First-principles data

the gas-phase ion-pair formation e⁻ + SiH2(PMe3) → SiH2⁻ + PMe3⁺ + e⁻ was studied in ωB97M-V//ωB97X-D3(BJ) (remark: not checked against measurements), where its thermochemical threshold energy at 0 K equals 8.40 eV.
Ge on Si's site in beta-Si3N4 (P63/m) (charge -1, spin 1/2, about Cs symmetry, nucleus: N with 2 Si at 1.65 to 1.69 Å and 1 Ge at 1.92 Å, 1.92 Å from the atom with the most spin, mean of 2 alike) was studied in PBEsol on HSE06 geometries (remark: this charge is never the stable one), where its isotropic ¹⁴N hyperfine coupling a equals 82.6 MHz, its axial ¹⁴N hyperfine coupling b (A∥ = a + 2b) equals 6.45 MHz, its quadrupole coupling eQVzz/h of ¹⁴N equals -1.82 MHz and its net spin on the atom (in its Voronoi cell) equals 0.154 electrons.
A Si dangling bond (backed by three O) with added O (charge -1; 3.0 Å into the amorphous SiO2 from the interface; nearest its centre are O at 0.8 Å, Si at 0.8 Å and H at 1.6 Å) in a stack of Si(001)–SiO2 interface was studied in PBEsol on HSE06 geometries (remark: atoms' shifts narrowly missed their lab check; one small model of the interface; a bond of the stack has broken), where its initial-state Si 2p binding-energy shift caused by the defect (one atom 0.8 Å from the defect's centre) equals -0.85 eV, its initial-state O 1s binding-energy shift caused by the defect (one atom 2.0 Å from the defect's centre) equals -0.96 eV, its initial-state O 1s binding-energy shift caused by the defect (one atom 2.1 Å from the defect's centre, the lower in value of 2 sorts there) equals -0.79 eV, its initial-state O 1s binding-energy shift caused by the defect (one atom 2.1 Å from the defect's centre, the higher in value of 2 sorts there) equals -0.70 eV, its initial-state O 1s binding-energy shift caused by the defect (one atom 2.9 Å from the defect's centre) equals -3.05 eV and its initial-state Si 2p binding-energy shift caused by the defect (one atom 3.5 Å from the defect's centre, the lower in value of 2 sorts there) equals -0.77 eV.
Within rev-vdW-DF2, one Cd atom on free-standing pristine monolayer 1H-TaS2 (where it lands) (remark: the same calculation in r2SCAN+rVV10 missed its lab check) is found to have a distance from the sheet's mid-plane of 3.61 Å.
Within r2SCAN+rVV10, AlEt3 adsorbed on hydroxylated wurtzite ZnO(10-10), with 3.0 terminal OH, 3.0 bridging OH and 3.0 H2O per nm² (coverage 0.75 per nm², intact) (remark: a bond of the surface opens) is found to have a deformation energy of the surface of 0.66 eV, a deformation energy of the adsorbate of 0.47 eV, an interaction energy of the deformed adsorbate and surface of -2.96 eV and a nonlocal dispersion term of the adsorption energy of -0.54 eV.
The reaction SiH2Cl2(g) → SiH2Cl* + Cl* (dissociative adsorption; SiH2Cl goes to the Ge atom and Cl to the Si atom) at the two atoms of one dimer (bare Si and bare Ge) on otherwise H-terminated Si0.75Ge0.25(001)-(2×1), coherently strained to Si (−1.0% strain) (surface supercell of 2.36 nm²) was studied in transition-state theory on rev-vdW-DF2//r2SCAN+rVV10 (remark: r2SCAN+rVV10 missed its lab check on barriers; a barrierless path may exist; one random arrangement of the alloy), where its log10 of the rate constant of crossing the barrier in s⁻¹ (from the adsorbed state, 800 °C) equals 10.8 and its log10 of the rate constant of crossing the barrier in s⁻¹ (from the adsorbed state, 1000 °C) equals 10.9.
La_Zr in ordered Hf0.5Zr0.5O2 (Pc) (polar orthorhombic phase, Hf and Zr in alternate (001) planes, charge +2, spin 3/2, about C1 symmetry, nucleus: O with 2 Hf at 2.09 to 2.32 Å, 1 Zr at 2.26 Å and 1 O at 2.29 Å, 2.81 Å from the atom with the most spin) was studied in r2SCAN on HSE06 geometries (remark: a lower, rearranged state exists; the ground state is unsure; the defect's images may have set the spin's place; in a test radical the isotropic part was over 25% off the all-electron value), where its isotropic ¹⁷O hyperfine coupling a equals -25.1 MHz and its axial ¹⁷O hyperfine coupling b (A∥ = a + 2b) equals -27.7 MHz.
Within ωB97M-V//ωB97X-D3(BJ), the SiCl⁻ + NH3 dissociation channel of gas-phase SiCl(NH3)⁻ (a loose complex of fragments) (remark: not checked against measurements) is found to have a dissociation energy at 0 K of 0.22 eV.